DFT results

r2SCAN gives Au6Pd7Ca4 (Im-3m, no. 229) a nearest-neighbour bond length d(Pd–Au) of 2.63 angstrom and a nearest-neighbour bond length d(Ca–Pd) of 3.06 angstrom. r2SCAN gives PuPbO4 (Pbcm, no. 57) a nearest-neighbour bond length d(Pu–O) of 1.85 angstrom and a nearest-neighbour bond length d(Pb–O) of 2.45 angstrom. r2SCAN gives Zn3Cu2Ba (P6/mmm, no. 191) a nearest-neighbour bond length d(Cu–Zn) of 2.60 angstrom and a nearest-neighbour bond length d(Ba–Cu) of 3.24 angstrom. r2SCAN predicts that Pt4Ni3Hf (I4/mmm, no. 139) has a nearest-neighbour bond length d(Ni–Pt) of 2.61 angstrom and a nearest-neighbour bond length d(Hf–Pt) of 2.75 angstrom. r2SCAN predicts that Co2ZnTe4 (Fd-3m, no. 227) has a nearest-neighbour bond length d(Co–Te) of 2.57 angstrom and a nearest-neighbour bond length d(Zn–Te) of 2.64 angstrom. r2SCAN+rVV10 gives Y2Te3 (C2/m, no. 12) a nearest-neighbour bond length d(Y–Te) of 3.05 angstrom. r2SCAN predicts that Li2MnPoO6 (Pnn2) has a nearest-neighbour bond length d(Mn–O) of 1.87 angstrom, a nearest-neighbour bond length d(Li–O) of 1.94 angstrom and a nearest-neighbour bond length d(Po–O) of 2.04 angstrom. r2SCAN gives HfAu (P4/nmm) a nearest-neighbour bond length d(Hf–Au) of 2.85 angstrom. r2SCAN predicts that Pt6Y2Ge (C2/m, no. 12) has a nearest-neighbour bond length d(Pt–Ge) of 2.45 angstrom and a nearest-neighbour bond length d(Y–Pt) of 2.96 angstrom. r2SCAN predicts that LaCu3S3 (P-31m) has a nearest-neighbour bond length d(Cu–S) of 2.34 angstrom and a nearest-neighbour bond length d(La–S) of 2.88 angstrom. r2SCAN+rVV10 predicts that Tl3AsPo3 (R3m, no. 160) has a nearest-neighbour bond length d(As–Po) of 2.72 angstrom and a nearest-neighbour bond length d(Tl–Po) of 3.43 angstrom. r2SCAN gives Yb2CaLi4As2P2 (Immm, no. 71) a nearest-neighbour P–P distance of 2.43 angstrom, a nearest-neighbour bond length d(Li–As) of 2.55 angstrom, a nearest-neighbour bond length d(Yb–P) of 2.97 angstrom and a nearest-neighbour bond length d(Ca–As) of 3.01 angstrom. r2SCAN gives Co3FeSc2 (R-3m, no. 166) a nearest-neighbour bond length d(Fe–Co) of 2.42 angstrom and a nearest-neighbour bond length d(Sc–Co) of 2.81 angstrom. r2SCAN predicts that AlNiNd (P-62m, no. 189) has a nearest-neighbour bond length d(Ni–Al) of 2.58 angstrom and a nearest-neighbour bond length d(Nd–Ni) of 2.92 angstrom. r2SCAN gives MnBaN2 (Cmce, no. 64) a nearest-neighbour bond length d(Mn–N) of 1.79 angstrom and a nearest-neighbour bond length d(Ba–N) of 2.78 angstrom. r2SCAN predicts that Zn6IrRh (Pmm2, no. 25) has a nearest-neighbour Zn–Zn distance of 2.58 angstrom, a nearest-neighbour bond length d(Ir–Zn) of 2.60 angstrom and a nearest-neighbour bond length d(Rh–Zn) of 2.61 angstrom. r2SCAN predicts that AlHfAu2 (Fm-3m, no. 225) has a nearest-neighbour bond length d(Au–Al) of 2.85 angstrom and a nearest-neighbour bond length d(Au–Hf) of 2.85 angstrom. r2SCAN predicts that Fe3Sc2Si (P63/mmc, no. 194) has a nearest-neighbour Fe–Fe distance of 2.44 angstrom, a nearest-neighbour bond length d(Fe–Si) of 2.49 angstrom and a nearest-neighbour bond length d(Sc–Fe) of 2.87 angstrom. r2SCAN gives GaIr2Ba3 (P21/c, no. 14) a nearest-neighbour bond length d(Ir–Ga) of 2.42 angstrom and a nearest-neighbour bond length d(Ba–Ir) of 3.03 angstrom. r2SCAN gives OsBiY2O8 (Cmmm, no. 65) a nearest-neighbour bond length d(Os–O) of 1.88 angstrom, a nearest-neighbour bond length d(Bi–O) of 2.16 angstrom and a nearest-neighbour bond length d(Y–O) of 2.17 angstrom. r2SCAN gives RuCo3Sb12 (R-3, no. 148) a nearest-neighbour bond length d(Co–Sb) of 2.52 angstrom and a nearest-neighbour bond length d(Ru–Sb) of 2.61 angstrom. r2SCAN gives AuPd5Sc2 (Pbam, no. 55) a nearest-neighbour bond length d(Sc–Pd) of 2.77 angstrom, a nearest-neighbour bond length d(Pd–Au) of 2.81 angstrom and a nearest-neighbour Pd–Pd distance of 2.81 angstrom. r2SCAN predicts that Pt2Pd6NiCa3 (R-3m, no. 166) has a nearest-neighbour bond length d(Ni–Pd) of 2.57 angstrom, a nearest-neighbour bond length d(Pd–Pt) of 2.72 angstrom, a nearest-neighbour bond length d(Ca–Pd) of 3.01 angstrom and a nearest-neighbour bond length d(Ca–Pt) of 3.10 angstrom. r2SCAN predicts that GaTi3Hf3Sb2 (P-62m, no. 189) has a nearest-neighbour bond length d(Ti–Ga) of 2.58 angstrom, a nearest-neighbour bond length d(Ti–Sb) of 2.83 angstrom and a nearest-neighbour bond length d(Hf–Ga) of 2.86 angstrom.